r2SCAN+rVV10 predicts that KPb2BiSe2S2 (space group C2/m) has a formation energy of -0.8 eV per atom.
r2SCAN+rVV10 gives rhombohedral In3Sc8Ba3S16 (space group R-3m) a formation energy of -1.9 eV per atom.
r²SCAN predicts that rhombohedral Nb11Ag3CaO30 (space group R3) has a formation energy of -2.7 eV per atom.
r²SCAN predicts that Ta15CuB16 (space group Pmm2) (no spin) has a formation energy of -0.8 eV per atom.
r2SCAN+rVV10 predicts that cubic ordered Cd0.25Zn0.75Te (space group P-43m) has a formation energy of -0.5 eV per atom.
r²SCAN predicts that hexagonal SnPt2Ba (space group P6_3/mmc) has a formation energy of -0.8 eV per atom.
r²SCAN gives orthorhombic Ga2InTi3 (space group Pmma) a formation energy of -0.4 eV per atom.
r²SCAN predicts that monoclinic Ir5Sr3Te13 (space group C2/m) has a formation energy of -0.7 eV per atom.
r²SCAN gives trigonal TiAl2La2BaO9 (space group P3c1) a formation energy of -3.5 eV per atom.
r²SCAN gives CaSi2Se5 (space group Pbam) a formation energy of -0.9 eV per atom.
r²SCAN predicts that tetragonal Ta7Sc2KC9 (space group P4/mmm) has a formation energy of -0.6 eV per atom.
r²SCAN predicts that trigonal Ta7Li2C6N2 (space group P-3m1) has a formation energy of -0.8 eV per atom.